First-principles data

According to r²SCAN, tetragonal CaGa2Po4 in No. 97 has an E_f of -0.6 eV atom⁻¹.